Simulation summary

rev-vdW-DF2 gives SiH3 adsorbed on Si-terminated TaSi2(10-12) precovered with 7.9 Br per nm² (1.53 nm² cell) (remark: the surface itself rearranges; an adsorbed state may be short-lived; the layer has a lower arrangement that the search missed; may include a further rebuilding of the surface) a shortest bond from adsorbate Si to surface Si of 2.40 Å and a Si-H bond length within the adsorbate of 1.49 Å.